First-principles data

compound	space group	case	functional	remark	result	lab value
LaAg2Bi2	Cmcm, no. 63	(101) face	r2SCAN+rVV10	-	surface energy 0.9 J/m²	-
La2PbTe	R-3m, no. 166	-	r2SCAN+rVV10	-	volume 35 Å³ per atom	-
LaGaO3 (lanthanum gallate)	Pcca, no. 54	-	r2SCAN+rVV10	-	density 6.07 g/cm³; cohesive energy 6.08 eV/atom	LaGaO3 (perovskite, Pnma): density 7.208 g/cm³ (from unit-cell volume)
ordered Ga0.25Al0.75N	Pm, no. 6	(013) face	r²SCAN	-	surface energy 2.4 J/m²	-
ordered PdSn0.5Ge0.5	Pbcm, no. 57	-	r²SCAN	-	density 9.20 g/cm³; energy above competing phases 51 meV/atom; cohesive energy 4.24 eV/atom; states at Fermi level 0.41 per eV per atom	-
BaLa2MnS5	I4/mcm, no. 140	-	r²SCAN	-	formation energy -2.2 eV per atom	-
Gd2Rh2Hg	P4/mbm	-	r2SCAN+rVV10	the magnetic order is undecided	net magnetic moment 0.0 μB per atom	-
Zn3MnS4	P-4m2, no. 115	-	r²SCAN	-	computed band gap 2.7 eV	-
Rb2KAsF6	Fm-3m	-	AFQMC on cohesion (with the RPA's size correction)	-	cohesive energy by AFQMC 3.707 eV per atom; share of the cohesive energy that comes from correlation 39 %	-
Ba5Bi2O2	P4/mmm, no. 123	(101) face	r2SCAN+rVV10	-	surface energy 0.6 J/m²	-
(SeOF3)(PF6)	Pnma, no. 62	-	r2SCAN+rVV10	-	volume 12 Å³ per atom	-
CuMn2(PO4)3	P-1	element: Mn	PBEsol+U+V (U and V by linear response)	-	largest moment of an atom by PBEsol+U+V 3.34 μB	-